Calculated properties

compound & space group & system & functional & computed E_gap [eV] \\
\hline
Cd2HgS2Te & I-4m2 & - & DD-PBE0 & 0.85 \\
trigonal Cs4Sn3PbSb4 & No. 156 & -0.8% biaxial strain in the (10-10) plane & r2SCANh & 0.54 \\